{"compound": "monoclinic hafnium oxide", "system": "C(O)–Ca(Hf) center, charge -1, spin 1/2, on the O site with 3 Hf at a mean 2.08 Å, about C1 symmetry, nucleus: O with 1 C at 1.47 Å and 3 Hf at 2.19 to 2.23 Å, 1.47 Å from the atom with the most spin", "method": "r2SCAN on HSE06 geometries", "remark": "in a test radical the isotropic part was over 25% off the all-electron value", "isotropic ¹⁷O hyperfine constant A_iso [MHz]": -21.0, "anisotropic ¹⁷O hyperfine coupling constant b (A∥ = a + 2b) [MHz]": -10.7}